Simulation summary

fluorinated (-111) facet of m-HfO2 (θ_F = 18.3 nm⁻²), surface O atom (bonded to 3 Hf; 3.2 Å below the adsorbate-free surface's top heavy atom; one of 2 alike) beside intact adsorbed Sn(NMe2)4, surface coverage 0.76 nm⁻² by PBEsol ΔSCF on r²SCAN+rVV10 geometries (remark: its lab check passed, but had no case like this; the surface is metastable, as it has a lower form; a bond of the surface opens) → EB(O 1s) (adsorbate-free surface E_vac = 0, calibrated to one experimental line) 537.54 eV, O 1s chemical shift referenced to the substrate's own O 1s line -0.29 eV
α-cristobalite SiO2(101) with 4.9 single silanols per nm², O atom (in GeH3O3; bonded to H and O; accepting an H bond from O, donating an H bond to O) of the adsorbed product of the step O-GeH3* + O3 → O-GeH2(OOOH)* (earlier: Ge2H6 binds at O-H and loses GeH3 as GeH4; GeH3 = germyl), coverage 0.61 per nm² by r²SCAN ΔSCF on r²SCAN+rVV10 geometries (remark: its lab check passed, but had no case like this; the product may have lower forms) → EB(O 1s) (adsorbate-free surface E_vac = 0, calibrated to one experimental line) 539.48 eV, O 1s chemical shift referenced to the substrate's own O 1s line 1.51 eV, initial-state contribution to the O 1s core-level shift relative to the substrate peak 1.58 eV, final-state term of ΔEB(O 1s) relative to the substrate peak -0.07 eV